First-principles data

Formula	Symmetry	Method	Remark	Result
Cu2HgGa2S5	Cm	HSE	-	computed E_gap 1.18 eV
WC-type TaC	-	OFR2	-	mean density of states in a window of roughly ±0.2 eV centred on E_F 0.838 states/eV per atom; average Fermi velocity 3.651 10⁵ m/s
Nb2Ni	I4/mcm	LDA	doubtful: it includes the strain energy of another functional's geometry	ΔH_f -0.16 eV/atom
In2Ga3P2Sb3	R3m	r2SCANh	doubtful: the run may have ended in a false, metastable or unconverged electronic or spin state	computed direct gap E_g,dir 0.278 eV